{"compound": "BiGaO₂", "space_group": "#12", "method": "r2SCAN", "ΔHf [eV atom⁻¹]": -1.41}
{"compound": "Zr2C", "space_group": "Pnma", "method": "PET-OMat-S (machine-learned potential)", "ΔHf [eV atom⁻¹]": -0.64}
{"compound": "Pb₂STe", "space_group": "#160", "system": "38% unlike-species pairs, R3m ordering", "method": "LDA", "remark": "doubtful: it includes the strain energy of another functional's geometry", "ΔHf [eV atom⁻¹]": -0.55}
{"compound": "Cl₆Hf₂K", "space_group": "#162", "method": "PET-OMat-S (machine-learned potential)", "ΔHf [eV atom⁻¹]": -1.74}